Simulation summary

compound & space group & functional & result \\
\hline
Tl₄In₃GaC₆ (thallium indium gallium carbide) & Pm, No. 6 & r2SCAN & density 8.697 g/cm³; mean distance to the nearest neighbour 2.202 Å; lattice constant a 6.646 Å; lattice constant b 3.728 Å; lattice constant c 10.37 Å; β of the conventional cell 104.2 ° \\
Mg₂Cd₄Te₃Se₃ & P1, No. 1 & HSE06 & density 4.952 g/cm³; mean distance to the nearest neighbour 2.664 Å; lattice constant a 7.707 Å; lattice constant b 7.710 Å; lattice constant c 7.714 Å; mean distance from Te to its 4 nearest neighbours 2.811 Å \\
Ta₈VMo₃ intermetallic & I4mm, No. 107 & r2SCAN & density 14.57 g/cm³; mean distance to the nearest neighbour 2.773 Å; lattice constant a 4.565 Å; lattice constant c 19.54 Å; mean distance from Mo to its 8 nearest neighbours 2.774 Å; mean distance from V to its 8 nearest neighbours 2.770 Å \\
BaAu2SnSe2S2 & C2 & HSE06 & density 6.257 g/cm³; mean distance to the nearest neighbour 2.497 Å; lattice constant a 10.71 Å; lattice constant b 8.311 Å; lattice constant c 6.669 Å; β of the conventional cell 128.7 ° \\
Sr₄Cu₄ScAl₃N₄ & I4mm, No. 107 & r2SCAN & density 4.574 g/cm³; mean distance to the nearest neighbour 2.184 Å; lattice constant a 5.382 Å; lattice constant c 19.72 Å; mean distance from Al to its nearest neighbour 1.793 Å; mean distance from Sc to its nearest neighbour 1.901 Å \\
Fe₂Pt₅Ni₃ intermetallic & C2/m, No. 12 & PBEsol & density 16.06 g/cm³; mean distance to the nearest neighbour 2.614 Å; lattice constant a 8.164 Å; lattice constant b 3.803 Å; lattice constant c 8.421 Å; β of the conventional cell 92.38 ° \\
PdRh₃Ni intermetallic & Cm, No. 8 & r2SCAN & density 11.74 g/cm³; mean distance to the nearest neighbour 2.626 Å; lattice constant a 8.412 Å; lattice constant b 3.766 Å; lattice constant c 5.965 Å; β of the conventional cell 134.8 ° \\
Li₃Ca₂Sc₃ intermetallic & Amm2, No. 38 & PBEsol & density 1.938 g/cm³; mean distance to the nearest neighbour 3.064 Å; lattice constant a 5.157 Å; lattice constant b 10.38 Å; lattice constant c 7.549 Å; mean distance from Ca to its 8 nearest neighbours 3.234 Å \\